Computed values

HfZr2N(010) surface (#71), film thickness 10.9 Å by PBEsol -> work function 3.51 eV
Ba2LaO3, film with its surfaces parallel to the (001) planes, approximately 12 Å thick, indexed in the ordered unit cell, with Ca on the outermost Ba sites by LDA -> work function 2.76 eV